DFT results

formula, symmetry, functional, remark, formation energy [eV atom⁻¹]
tetragonal Nb1 Ta2 W5, I4/mmm, DFT-PBEsol, -, -0.09
YHSe2, P21/m, vdW-DF2, -, -1.21
monoclinic Ca1 P4, P21/c, WC, doubtful: it includes the strain energy of another functional's geometry, -0.49
monoclinic ordered Al0.5In0.5GaNAs, Pm, optB88-vdW, doubtful: it includes the strain energy of another functional's geometry, -0.33
trigonal Ge1 Si11, P3m1, PET-MAD-S 1.6 (machine-learned potential), -, 0.02
orthorhombic ordered In1.5Al0.5NP, Amm2, DFT-HSE06, -, -0.13
rhombohedral In1 N1 Zr2, R-3m, DFT-r2SCAN, -, -1.21
monoclinic Se1 Te1 Ti1, C2/m, r²SCAN+rVV10+SOC, doubtful: it includes the strain energy of another functional's geometry, -1.08
trigonal Be3 S3 Se1 Zn1, P3m1, DFT-r2SCAN, -, -1.06
BaHfAs2, R-3m, SevenNet-0 (machine-learned potential), -, -1.05
cubic Cs2 F6 Lu1 Na1, Fm-3m, r²SCAN+SOC, -, -3.59
tetragonal Cd1 O1 S1 Zn1, P4/nmm, DFT (LDA), doubtful: it includes the strain energy of another functional's geometry, -0.91